Q: What does r²SCAN give for Sr2Mg3O5 in C2/m?
A: The density is 4.33 g/cm³, the energy above competing phases is 231 meV/atom and the cohesive energy is 5.04 eV/atom.